{"compound": "Ca2LuSbO6", "space_group": "R-3", "method": "DFT-HSE06", "lattice constant a [Å]": 5.711, "lattice constant c [Å]": 13.88, "density [g/cm³]": 6.008, "mean distance to the nearest neighbour [Å]": 2.071, "shortest distance between two atoms [Å]": 1.981}
{"compound": "Ru2Co2NiAl5", "space_group": "Amm2", "method": "DFT-r2SCAN", "lattice constant a [Å]": 2.978, "lattice constant b [Å]": 4.054, "lattice constant c [Å]": 20.31, "density [g/cm³]": 6.958, "mean distance to the nearest neighbour [Å]": 2.470, "shortest distance between two atoms [Å]": 2.418}
{"compound": "Zr6Ni2Si5Ge", "space_group": "P1", "system": "far pair", "method": "DFT-r2SCAN", "lattice constant a [Å]": 5.305, "lattice constant b [Å]": 7.610, "lattice constant c [Å]": 12.37, "shortest distance between the two Ge atoms [Å]": 4.351}
{"compound": "Nb3Mo3PtAl", "space_group": "R3", "system": "substitutional lead impurity at the aluminum site (Pb(Al)), substitution level 1/4", "method": "DFT-r2SCAN", "lattice constant a [Å]": 7.219, "lattice constant c [Å]": 8.782, "mean distance from the doped site to its 12 nearest neighbours [Å]": 2.936, "change in volume per atom [%]": 1.375}